Calculated properties

Crystal & Symmetry & System & Method & Remark & Result \\
\hline
electron-attachment-induced cleavage of vapor-phase WO₂Br₂ into neutral WOBr₂ and the atomic oxygen anion & - & - & PBE0-D3(BJ)//ωB97X-D3(BJ) & not checked against measurements; a ground state's spin is unsure & thermochemical threshold energy at 0 K 5.50 eV \\
a-HfO₂ and a-SiO₂ between two TiN(001) electrodes (+1.7 O/nm²) & - & interstitial O (2.0 Å into the amorphous HfO2 from the electrode's outer plane; nearest its centre are O at 0.0 Å, Ti at 2.0 Å and Hf at 2.1 Å) in a stack & PBEsol on r2SCAN geometries & atoms' shifts narrowly missed their lab check; one small model of the interface; includes a wider rearrangement of the stack; atoms move off their sites & initial-state O 1s binding-energy shift caused by the defect (one atom 2.9 Å from the defect's centre, the lower in value of 2 sorts there) -0.45 eV; initial-state O 1s binding-energy shift caused by the defect (one atom 2.9 Å from the defect's centre, the higher in value of 2 sorts there) -0.26 eV; initial-state O 1s binding-energy shift caused by the defect (one atom 3.0 Å from the defect's centre) -0.20 eV; initial-state N 1s binding-energy shift caused by the defect (one atom 3.1 Å from the defect's centre) -0.02 eV; initial-state O 1s binding-energy shift caused by the defect (one atom 3.2 Å from the defect's centre) -0.02 eV; initial-state Hf 4f binding-energy shift caused by the defect (one atom 3.2 Å from the defect's centre) -0.33 eV \\
ruthenium monoaluminide & Pm3̄m & under hydrostatic tension & PBEsol & - & hydrostatic tensile stress (at 0.8% mean linear strain) 4.98 GPa; hydrostatic tensile stress (at 2% mean linear strain) 11.4 GPa; hydrostatic tensile stress (at 4% mean linear strain) 19.9 GPa; hydrostatic tensile stress (at 6% mean linear strain) 26.0 GPa; hydrostatic tensile stress (at 8% mean linear strain) 30.3 GPa; hydrostatic tensile stress (at 10% mean linear strain) 33.1 GPa \\
elementary step AlH(CH₃)Cl* + * → AlHCl* + CH₃* on Al-terminated Al₃Ta(110) & - & - & r2SCAN+rVV10//rev-vdW-DF2 & the same calculation in rev-vdW-DF2 missed its lab check & activation barrier from the adsorbed reactant 0.84 eV; energy of the transition state relative to the gas-phase reactant -1.37 eV \\
bare Cu(111) & - & ordered monolayer of the carboxylic acid C9H18O2 (R-COOH → RCOO* + ½ H2, R = octyl), 3.64 molecules per nm², 1 per cell & rev-vdW-DF2 & this kind of calculation missed its lab check & monolayer thickness (from the uncoated surface's top atom to the molecules', not counting H) 9.4 Å \\
AlCl/IrAl(110) with mixed Al/Ir termination & - & - & optB88-vdW//rev-vdW-DF2 & the same calculation in rev-vdW-DF2 missed its lab check & adsorption energy (negative if bound) -3.25 eV; formation energy (against Al(s), HCl(g) and H2(g)) -3.05 eV \\
perovskite-phase SrTiO₃ with La occupying 4 of the Sr sites and Al occupying 4 of the Ti sites in 8 formula units & - & one quasi-random cell, stress-free, space group Cc & r2SCAN+rVV10 & not checked against measurements & mean bond length of Al 1.918 Å; shortest bond of Al 1.901 Å; effective coordination number of Al 6; largest displacement of Al from its ideal site 0.01 Å; largest displacement of O from its ideal site 0.33 Å \\
gaseous Ta(O)Me3 & - & name: trimethyloxotantalum & ωB97X-D3(BJ) & - & Hirshfeld charge on the Ta atom 0.78 e; Hirshfeld charge on the O atom -0.40 e; Hirshfeld charge on each methyl ligand -0.12 e \\
peroxide center from intrinsic hole trapping (q = +2) in amorphous indium-gallium-zinc oxide with a metal atom ratio of 5:1:6 & - & on atoms within a few Å of an O site at the VBM, initial bond lengths O–Zn 1.96, 1.98, 2.00 Å and O–In 2.15 Å & HSE06 & a learned potential made the glass; not checked against measurements, and a related check on crystals missed; a single hole may be bound too weakly; one site in one model; includes a lasting rearrangement of the glass; a lower form of another sort isn't counted & effective correlation energy U -1.22 eV \\
interstitial hydrogen near the interface between amorphous Hf₀.₅Zr₀.₅O₂ and the underlying amorphous SiO₂ & - & 0.1 Å from interface 1 in a-Hf₀.₅Zr₀.₅O₂, bonded to 1 O for q = +1 and to 1 Hf for q = -1, EF at the VBM of a-Hf₀.₅Zr₀.₅O₂, relative to H₂ molecules & HSE06 & one site in one model; its depth differs with its charge; not checked against measurements & formation energy (charge +1) -3.06 eV \\
polar orthorhombic (Pca21) HfO2 with Be on 6.25% of the cation sites and compensating vacancies on 3.12% of the O sites & - & stress-free, one quasi-random Hf30Be2O62 cell, uniform polarization reversal through the tetragonal structure & r2SCAN+rVV10 & this method missed its lab check; the tetragonal structure is distorted; real films switch at far lower fields & intrinsic coercive field from the path's steepest slope (forward) 35.2 MV/cm; intrinsic coercive field from the path's steepest slope (backward) 15.0 MV/cm \\
porous OSG (SiCOH) with CH3/Si = 2/3 (Si₂₇C₁₈O₄₅H₅₄ cell) & - & one triplet O2 molecule, deepest energy well in a single cell, centered 3.1 Å from the closest atom of the undisturbed matrix, with a closest contact of 2.83 Å between O and H & PBE0-D3(BJ) on r2SCAN+rVV10 geometries & not checked against measurements; the glass is a bond-switching model; the search can miss sites where the gas takes an electron or reacts & solution energy (from the free gas, negative if bound) -0.18 eV \\